At the r²SCAN level, intermetallic AgInSn in R3m, No. 160 shows a density of states within about 0.2 eV of the Fermi level of 0.447 states/eV per atom and a mean Fermi velocity of 9.930 10⁵ m/s.

According to vdW-DF2, intermetallic Mo₄Cu₃ in Fmmm, No. 69 (same cell size and shape as Mo₄Ag₃) has a density of states within about 0.2 eV of the Fermi level of 0.814 states/eV per atom.

At the GGA-PBEsol level, intermetallic WMoRuCu in Pmm2, No. 25 shows a density of states within about 0.2 eV of the Fermi level of 0.749 states/eV per atom and a mean Fermi velocity of 3.937 10⁵ m/s.

At the r²SCAN level, scandium cobalt titanium silicide (ScCoTiSi₂) in C2/m, No. 12 shows a density of states within about 0.2 eV of the Fermi level of 0.535 states/eV per atom.

At the r²SCAN level, iron sulfide (FeS) in P6̄m2, No. 187 (at 6 gigapascals) (remark: not the ground state) shows a density of states within about 0.2 eV of the Fermi level of 0.603 states/eV per atom, a mean Fermi velocity of 2.541 10⁵ m/s, a spin polarisation near the Fermi level of -10.45 % and a largest spin moment on one atom of 3.418 μB. Experimentally, FeS (hexagonal) at ambient pressure has an ordered moment of 4 μB (for Fe, neutron diffraction).

According to rSCAN, PtPdGeSi in Pm, No. 6 (uniaxial strain ε = -1% along [001]) has a density of states within about 0.2 eV of the Fermi level of 0.241 states/eV per atom.

At the GGA-PBEsol level, PbGe3C2 in P3m1 (-0.75% biaxial strain in the (11-20) plane) shows a density of states within about 0.2 eV of the Fermi level of 0.144 states/eV per atom, an energy relative to the unstrained cell of 1.088 meV/atom and a mean in-plane stress, positive in tension of -1.347 GPa.

At the v2-sregTM level, Ta₂SiC in P6₃/mmc, No. 194 shows a density of states within about 0.2 eV of the Fermi level of 0.326 states/eV per atom.

According to r²SCAN+rVV10, Co3AgCu2 in P3m1 has a density of states within about 0.2 eV of the Fermi level of 0.541 states/eV per atom, a spin polarisation near the Fermi level of -50.40 % and a largest spin moment on one atom of 1.964 μB.

At the r²SCAN+rVV10 level, intermetallic Hf₂ZrCo in Cmc2₁, No. 36 (uniaxial strain ε = -2.4% along [100]) shows a density of states within about 0.2 eV of the Fermi level of 1.103 states/eV per atom.

At the OFR2 level, zirconium nitride (Zr₄N₃) in Cmmm, No. 65 shows a density of states within about 0.2 eV of the Fermi level of 0.409 states/eV per atom.

At the GGA-PBEsol level, Au₂CdGeS₄ in Amm2, No. 38 shows a density of states within about 0.2 eV of the Fermi level of 0.338 states/eV per atom.

At the r²SCAN level, intermetallic V₃Co in Pm3̄n, No. 223 (uniaxial strain ε = -3% along [001]) shows a density of states within about 0.2 eV of the Fermi level of 0.658 states/eV per atom, an energy relative to the unstrained cell of 14.20 meV/atom and a uniaxial stress, positive in tension of -12.45 GPa.

At the rev-vdW-DF2 level, KFeO3 in Pm-3m (on the lattice of KOsO3) shows a density of states within about 0.2 eV of the Fermi level of 0.399 states/eV per atom, a spin polarisation near the Fermi level of -54.12 % and a largest spin moment on one atom of 2.745 μB.

According to optB88-vdW, In₄NAs₂Sb in R3m, No. 160 (uniaxial strain ε = -1% along [0001]) has a density of states within about 0.2 eV of the Fermi level of 0.118 states/eV per atom.

According to GGA-PBEsol, TiAl2Pt in P4/mmm has a density of states within about 0.2 eV of the Fermi level of 0.519 states/eV per atom and a mean Fermi velocity of 4.659 10⁵ m/s.